K4ZnBi2 in C2221 by r2SCAN+rVV10 and r2SCAN → position of the strongest Raman peak 78 1/cm, integrated intensity of the strongest Raman line as a percentage of the total 49, Raman scattering efficiency S of the strongest mode 4300 ×10⁻⁹ per cm per sr, combined scattering efficiency of all Raman-active modes 8700 ×10⁻⁹ per cm per sr, average electronic dielectric constant 6.43
CrSiSe3 in R-3 by r2SCAN+rVV10 → calculated E_gap 1.55 eV
Cu2MnHfS4 in I-42m by r2SCAN and PBEsol+U (remark: signs depend on the cell's orientation) → piezoelectric matrix element e14 (stress-charge form) 0.10 C m⁻², piezoelectric matrix element e36 (stress-charge form) 0.14 C m⁻²
pyrochlore Y2Ti2O7 by DFT-r2SCAN → Y phonon band center 153 1/cm, Ti phonon band center 275 1/cm, O phonon band center 420 1/cm
Ba3CrN3 in P63/m, electron carriers by r2SCAN + spin-orbit coupling (remark: The undoped crystal's own electrons and holes change the coefficient by 10 μV/K or more up to 10²⁰ per cm³ at 300 K, up to 10²¹ at 600 K and up to 10²¹ at 900 K, and the second set's often at heavier doping and lower temperature too. Those values hang on the overlap, and on giving electrons and holes the same relaxation time. r2SCAN can close a real gap. HSE06 gives these bands no gap) → 300 K Seebeck coefficient when doped to 1e+18 carriers per cubic centimeter -14 uV/K, 300 K Seebeck coefficient when doped to 1e+19 carriers per cubic centimeter -13 uV/K, 300 K Seebeck coefficient when doped to 1e+20 carriers per cubic centimeter -12 uV/K, 300 K Seebeck coefficient when doped to 1e+21 carriers per cubic centimeter 0 uV/K
Ag(XeF2)2(PF6) in I4/mcm, electron carriers by HSE06 + spin-orbit coupling → 600 K Seebeck coefficient when doped to 1e+18 carriers per cubic centimeter -684 uV/K, 600 K Seebeck coefficient when doped to 1e+19 carriers per cubic centimeter -486 uV/K, 600 K Seebeck coefficient when doped to 1e+20 carriers per cubic centimeter -293 uV/K, 600 K Seebeck coefficient when doped to 1e+21 carriers per cubic centimeter -125 uV/K
Be2SnSiP4 in I-4 by HSE06 + spin-orbit coupling → thermopower of the undoped material at 900 K assuming DOS-proportional scattering -236 uV/K
La3CoAlS7 in P63 by DFT-r2SCAN → averaged La self-IFC 113 N/m, averaged Co self-IFC 65 N/m, averaged Al self-IFC 216 N/m, averaged S self-IFC 111 N/m